{"formula": "monoclinic Cu₃O₄", "sg": "P2₁", "xc": "r2SCAN+U", "energy gain of the most stable altermagnetic configuration over the lowest non-altermagnetic one [meV per magnetic atom]": -9.6}
{"formula": "orthorhombic Na₆NiO₄", "sg": "Cmc2₁", "xc": "r2SCAN+U", "energy gain of the most stable altermagnetic configuration over the lowest non-altermagnetic one [meV per magnetic atom]": 0.0}
{"formula": "orthorhombic KMnMoO₄F", "sg": "Pna2₁", "xc": "DFT (r2SCAN)", "energy gain of the most stable altermagnetic configuration over the lowest non-altermagnetic one [meV per magnetic atom]": -0.6}
{"formula": "monoclinic ScTi₂O₅", "sg": "Cc", "xc": "r2SCAN+U", "energy gain of the most stable altermagnetic configuration over the lowest non-altermagnetic one [meV per magnetic atom]": -11.2}
{"formula": "monoclinic TiBO₃", "sg": "C2/c", "xc": "DFT (r2SCAN)", "energy gain of the most stable altermagnetic configuration over the lowest non-altermagnetic one [meV per magnetic atom]": -17.8}
{"formula": "tetragonal SrCu₂O₃", "sg": "I4₁/amd", "xc": "r2SCAN+U", "energy gain of the most stable altermagnetic configuration over the lowest non-altermagnetic one [meV per magnetic atom]": -7.7}
{"formula": "monoclinic MnVO₃", "sg": "Cc", "xc": "r2SCAN+U", "energy gain of the most stable altermagnetic configuration over the lowest non-altermagnetic one [meV per magnetic atom]": -5.0}
{"formula": "hexagonal Mg₂V₃O₈", "sg": "P6₃mc", "xc": "r2SCAN+U", "energy gain of the most stable altermagnetic configuration over the lowest non-altermagnetic one [meV per magnetic atom]": -0.7}
{"formula": "orthorhombic Ni₂IrO₄", "sg": "Immm", "xc": "r2SCAN+U", "energy gain of the most stable altermagnetic configuration over the lowest non-altermagnetic one [meV per magnetic atom]": -1.1}
{"formula": "orthorhombic KCeCl₃", "sg": "Pnma", "xc": "r2SCAN+U", "energy gain of the most stable altermagnetic configuration over the lowest non-altermagnetic one [meV per magnetic atom]": -1.7}
{"formula": "cubic NdCu₃Fe₄O₁₂", "sg": "Im3̄", "xc": "r2SCAN+U", "energy gain of the most stable altermagnetic configuration over the lowest non-altermagnetic one [meV per magnetic atom]": -54.4}
{"formula": "Ca2CuTeO6", "sg": "P21/c", "xc": "DFT (r2SCAN)", "energy gain of the most stable altermagnetic configuration over the lowest non-altermagnetic one [meV per magnetic atom]": -1.5}
{"formula": "tetragonal Mn₇Si₂O₁₈", "sg": "P4₂/mnm", "xc": "r2SCAN+U", "energy gain of the most stable altermagnetic configuration over the lowest non-altermagnetic one [meV per magnetic atom]": 1.1, "average altermagnetic (AM) splitting of opposite-spin bands [eV]": 0.036, "largest altermagnetic band splitting [eV]": 0.24}
{"formula": "rhombohedral LiVF₃", "sg": "R3c", "xc": "r2SCAN+U", "energy gain of the most stable altermagnetic configuration over the lowest non-altermagnetic one [meV per magnetic atom]": -3.6}
{"formula": "monoclinic Sr₂Bi₂NiMnGe₂O₁₂", "sg": "Cc", "xc": "DFT (r2SCAN)", "energy gain of the most stable altermagnetic configuration over the lowest non-altermagnetic one [meV per magnetic atom]": -5.0}
{"formula": "cubic MgMo₂O₄", "sg": "Fd3̄m", "xc": "r2SCAN+U", "energy gain of the most stable altermagnetic configuration over the lowest non-altermagnetic one [meV per magnetic atom]": -2.9}
{"formula": "orthorhombic Fe₂MoO₆", "sg": "Pbcn", "xc": "r2SCAN+U", "energy gain of the most stable altermagnetic configuration over the lowest non-altermagnetic one [meV per magnetic atom]": -0.4}